DFT results

CaU(PO4)2 (Pnma, No. 62) by HSE06 hybrid DFT -> calculated band-gap energy 3.2 eV